First-principles data

| Formula | Space group | Method | Remark | Result |
|---|---|---|---|---|
| SrN2I2 | C2/m | r2SCAN+rVV10 | - | EFG tensor eigenvalue Vzz for Sr 0.88 ×10²¹ V/m²; quadrupole asymmetry parameter for strontium 0.10; size of the Sr NMR quadrupolar coupling CQ 6.52 MHz; highest-frequency Sr NQR line 1.09 MHz; EFG tensor eigenvalue Vzz for N -11.5 ×10²¹ V/m²; quadrupole asymmetry parameter for nitrogen 0.00 |
| AgNb4S8 | R3m | r2SCAN+rVV10 | - | electronic DOS at the Fermi energy 0.43 per eV per atom |
| BaNiSn2 | Cmmm | DFT-r2SCAN | - | Sn 5p PDOS per atom integrated over occupied states 3.2; EF-referenced center of mass of the occupied Sn 5p partial DOS -2.37 eV |
| Cu5Zn3 | Cmmm | DFT-r2SCAN | - | bare conduction-electron plasma energy Ep 9.22 eV; minimum principal-axis bare plasma energy ħω_p,min 9.08 eV; lowest plasmon frequency 11.89 eV; plasmonic figure of merit −ε′/ε″ at 633 nm 6.9; solar absorptance of an opaque sample 16 %; fraction of daylight transmitted by a 10-nm-thick film 57 % |
| BaSr3O4 | Pm-3m | DFT-r2SCAN | - | C11 165 GPa; C12 49.1 GPa; C44 47.9 GPa |
| Er3NiAl3Ge2 | P-62m | DFT-r2SCAN | - | reflectance dip wavelength 570 nm; reflectance at the dip 47 % |
| NbAu2Zn | P4/mmm | DFT-r2SCAN | - | absorptive part of the interband relative permittivity at 0.5 eV 48; absorptive part of the interband relative permittivity at 0.75 eV 37; absorptive part of the interband relative permittivity at 1 eV 24; absorptive part of the interband relative permittivity at 1.25 eV 17; absorptive part of the interband relative permittivity at 1.5 eV 12; absorptive part of the interband relative permittivity at 2 eV 13 |
| ZrPd6Zn | P4/mmm | DFT-r2SCAN | metallic, and in good metals electrons carry most of the heat | ratio of bulk to shear moduli (K/G) 3.13; compressional wave velocity 4.82 km/s; speed of sound (transverse waves) 2.28 km/s; vm 2.56 km/s; Debye characteristic temperature 307 K; minimum lattice thermal conductivity κ_min 0.85 W m⁻¹ K⁻¹ |
| C9H14GdN3O10 | P-1 | r2SCAN+rVV10 shifted to the HSE06 gap | - | refractive index in the long-wavelength limit 1.63; electronic contribution to the dielectric constant 2.66; refractive index n (λ = 589 nm) 1.65; long-wavelength Δn 0.130; optical birefringence at 589 nm 0.138; Abbe number Vd 53 |
| Sc2ZrNi4Si4 | Immm | DFT-r2SCAN | - | cell volume per atom 14 A^3/atom |
| SrLaAuGe | F-43m | DFT-r2SCAN | - | solar absorptance of an opaque sample 42 %; fraction of daylight transmitted by a 10-nm-thick film 19 %; average interband ε₂ between 800 and 2500 nm 44 |
| CaPuO2(SeO3)2 | P-1 | DFT-r2SCAN | - | cell volume per atom 15 A^3/atom |